The neutral carbon interstitial (Cᵢ) in Ca₂RhPt₃Ga₄ (P-4m2, no. 115) (30-atom cell, from the pure elements) was studied in PBEsol, where its defect formation energy equals 2.71 eV.

The (11-20) facet of Mg₃Ga (P-6m2, no. 187) (7.9 Å film) was studied in r2SCAN (remark: doubtful), where its density of states within about 0.2 eV of the Fermi energy equals 0.343 states/eV per atom.

Within r2SCAN, antimony substituting for silicon (Sb_Si) in Sc₄SiTe₃ (I4/mmm, no. 139) (1 in 4) is found to have a density of states within about 0.4 eV of the Fermi energy of 0.487 states/eV per atom.

Within r²SCAN+D3(BJ), a 2D slab of In₂Ga₂Se₃Te (Pm, no. 6) (1 layer) is found to have an energy of cleavage of 0.19 J m⁻².

Within r2SCAN, the (1 0 0) facet of Co₂PtNi₃Al₆ (P2/m, no. 10) (6.1 Å film) is found to have a surface energy σ of 1.99 J m⁻².

W₂Pt₃Pd (Pmm2, no. 25) was studied in r²SCAN+rVV10, where its theoretical band-gap energy equals 0.00 eV.

Within r2SCAN, the neutral oxygen vacancy (V_O) (next to 1 Pt and 2 Sn) in a sheet of SnPt₂O₆ (27-atom cell, from the pure elements) is found to have a defect formation energy of 3.45 eV.

The (110) surface of La2Si2O7 (C2/m) (17.0 Å film) was studied in HSE06, where its E_vac − E_CBM equals 1.08 eV.